Relaxed structures from a DFT study of the aqueous cleavage of the Si-Si bond of Si(SiH3)2(OH)-SiH3 (a cluster model of silicon) by H3PO4; 3 further explicit waters

They can include metastable forms and fragments. Learned potentials proposed many of the starting structures.

An intermediate (19 H, 8 O, 1 P and 4 Si atoms, singlet), relaxed in B3LYP-D4 in a continuum of water:
32
pbc="F F F"
O 2.336 0.196 1.455
Si 1.481 -0.758 0.163
Si 2.446 -2.809 0.822
Si 2.484 0.353 -1.65
Si -0.088 -1.928 -1.333
O 0.591 0.885 3.113
P -0.444 0.925 1.938
O -0.018 -0.117 0.867
O -0.272 2.357 1.306
O -1.827 0.672 2.448
O -3.728 0.058 0.94
O -1.082 2.6 -1.18
O -3.023 0.673 -1.369
H 3.294 0.065 1.488
H 1.544 -3.474 1.81
H 3.785 -2.716 1.478
H 2.581 -3.748 -0.328
H 2.653 -0.57 -2.809
H 1.58 1.45 -2.115
H 3.809 0.991 -1.391
H -0.949 -1.019 -2.167
H 0.539 -2.84 -2.345
H -1.082 -2.792 -0.614
H 1.49 0.646 2.681
H -2.551 -0.083 -1.763
H -0.603 2.47 0.361
H -2.947 0.325 1.586
H -4.513 0.583 1.179
H -0.335 2.393 -1.769
H -1.368 3.495 -1.43
H -2.344 1.392 -1.323
H -3.437 0.324 -0.049

An intermediate (19 H, 8 O, 1 P and 4 Si atoms, singlet), relaxed in B3LYP-D4 in a continuum of water:
32
pbc="F F F"
O -0.531 -0.804 -2.447
Si 0.618 -0.108 -1.274
Si 1.682 1.37 -2.767
Si 1.605 -2.188 -0.813
Si 2.02 0.909 0.565
O -3.103 -0.53 -0.303
P -1.947 0.055 0.529
O -2.544 1.282 1.254
O -1.506 -1.053 1.523
O -0.752 0.52 -0.309
O -0.035 -0.406 3.498
O -2.454 -2.464 -1.744
O -0.897 2.925 2.276
H -1.118 -0.158 -2.875
H 3.131 1.023 -2.809
H 1.594 2.778 -2.283
H 1.181 1.362 -4.174
H 1.369 -3.293 -1.788
H 1.143 -2.681 0.516
H 3.079 -1.987 -0.703
H 2.081 0.146 1.863
H 1.527 2.264 1.004
H 3.471 1.155 0.268
H -2.889 -1.395 -0.875
H -1.876 1.961 1.66
H -0.892 -0.796 2.312
H 0.121 -1.155 4.096
H 0.845 -0.167 3.153
H -2.133 -3.22 -1.228
H -1.635 -1.985 -2.075
H -0.022 2.794 1.865
H -1.131 3.848 2.083
